First-principles data

IrFe5Si2 (space group P-4m2) by DFT-r2SCAN → formation energy -0.30 eV per atom
ScLu3O6 (space group R-3) by DFT-r2SCAN → formation energy -3.86 eV per atom